Calculated properties

crystal, case, theory, Cu Bader charge q (ground state) [e], Bader charge difference Δq of Cu (defective minus pristine crystal) [e]
cuprite (dicopper oxide), "chlorine–hydrogen defect pair (Cl_O–H_i), charge 0, atom: Cu with 1 O at 1.96 Å, 1 Cl at 2.19 Å and 2 Cu at 2.41 to 2.52 Å, part of the defect", r²SCAN, 0.43, -0.12